DFT results

formula; case; theory; remark; ΔE_FS, interstitial solute from bulk Al to the cleaved surface, solute not relocated after cleavage (negative if bound) [eV]
O at the Σ5 (310)[001] symmetric tilt grain boundary in fcc Al; one solute atom per 1.01 nm²; DFT (r2SCAN); not checked against measurements; -0.21